Calculations on orthorhombic Au2GeO3 (space group No. 19) with HSE06 yield a calculated band gap of 1.66 eV.
Calculations on monoclinic MgSbF5 (space group No. 14) with HSE06 yield a calculated band gap of 5.60 eV.
Calculations on tetragonal CuCr2O4 (space group No. 141) with HSE06 yield a calculated band gap of 2.21 eV.
Calculations on orthorhombic SiSe (space group No. 36) with HSE06 yield a calculated band gap of 0.90 eV.
With r2SCANh, we obtain for Cd2Sn2Sb3P (space group C2) a calculated band gap of 0.45 eV.
Calculations on Ca23ZnZr4O32 (space group Amm2) with r2SCAN0 yield a calculated band gap of 6.84 eV.
Experiment gives ZnSnSb2 (I-42d) a band gap of 0.4 eV (chalcopyrite, 298 K). Calculations on ZnSnSb2 (space group I-42d) with HSE06 yield a calculated band gap of 0.49 eV.
Calculations on hexagonal Hf2GeN (space group No. 194) with r2SCAN yield a calculated band gap of 0.00 eV.